DFT results

Formula  Symmetry  Method  Remark  top zone-centre optical mode [cm-1]
Li4(CN2)F2  Pmna  HSE06  without LO-TO splitting  2060
CaO2  C2/c  r2SCAN  without LO-TO splitting  892
double perovskite Cs2KBiCl6  -  r2SCAN+rVV10  without LO-TO splitting  288
tetragonal thorium oxytelluride (ThOTe)  P4/nmm, No. 129  r2SCAN+rVV10  without LO-TO splitting  409